Simulation summary

According to HSE06 (relaxed in HSE06), a molecule of O₂ occupying an interstice of a low-density amorphous InGaZnO₄ network (mass density 5.24 g/cm³) (at a site beside a void where it rests at charge 0 as a triplet O2 molecule, with O bonded to no metal, and O bonded to no metal) (remark: a learned potential made the glass; not checked against measurements, and a related check on crystals missed; one site in one model; includes a lasting rearrangement of the glass) has an effective correlation energy U_eff of 0.36 eV.